Computed values

With BEEF-vdW, we obtain for CuAg3Ge2S6 (P1) (remark: doubtful: it includes the strain energy of another functional's geometry) an energy of mixing from Cu2GeS3 and Ag2GeS3 in the Imm2 structure of 6.733 meV/atom.